First-principles data

Si(100)-(2×1) with the dangling bond of every dimer atom saturated by one F, Ta atom (bonded to 5 Cl, and to F of the surface) of intact adsorbed TaCl5, coverage 0.85 per nm²
functional: HSE06 ΔSCF on r2SCAN+rVV10 geometries
remark: its lab check passed, but had no case like this; its calibration, in a metal, may not carry over; less sure, as electrons probably drifted into a level that the hole pulls down; less sure for a transition metal in a compound
BE(Ta 4f7/2) relative to E_vac of the surface prior to adsorption (single-line experimental calibration): 32.85 eV